Calculated properties

1. cubic Mn6FeAlO2 (space group Fm-3m): DFT (r2SCAN) bulk modulus B0 95 GPa
2. tetragonal TaRu (space group P4/mmm), +1.5% uniaxial strain along [001]: DFT (PBEsol) reflectivity at 589 nm 54.57 %, refractive index at 589 nm 4.364, optical constant k at λ = 589 nm 3.106, refractive index at 193 nm 1.325
3. rhombohedral Zr3In2 (space group R-3m): PET-OMat-S (machine-learned potential) VRH shear modulus G 21.01 GPa, VRH Young's modulus 58.52 GPa, elastic modulus C11 143.8 GPa, elastic modulus C12 76.56 GPa, elastic modulus C13 56.59 GPa, elastic modulus C33 152.1 GPa
4. trigonal LaScCu2O4 (space group P-3m1): SevenNet-l3i5 (machine-learned potential) cell volume per atom 15.8 A^3/atom